We ran HSE06 on Na3Au(S2O3)2·2H2O [P2_1/c] and found that its calculated minimum direct band gap is 4.58 eV, its calculated band gap with SOC is 4.46 eV and its calculated minimum direct band gap with spin-orbit coupling is 4.46 eV. When Mg5RhAg4 [P4/mmm] is calculated with r2SCAN, the L* value is 88, the CIELAB red-green coordinate a* is -4, the CIELAB b* is 1 and the C* is 4. When Zr6NiGa2 [P-62m] is calculated with r2SCAN, the occupation n_4p per Ga atom is 2.4 and the Ga 4p-band center vs. E_F (occupied states) is -2.00 eV. We ran r2SCAN on NiPd4Cu5 [P4/mmm] and found that its plasma frequency ω_p is 5.02 eV, its r.m.s. Fermi speed is 4.61 ×10⁵ m/s, its λ × ρ_0 is 12.3 ×10⁻¹⁶ Ω m², its smallest principal plasma frequency is 4.84 eV, its plasma frequency along the direction where it is highest is 5.10 eV and its product of bulk resistivity and mean free path (ρ_0λ) along the optimal axis is 11.7 ×10⁻¹⁶ Ω m².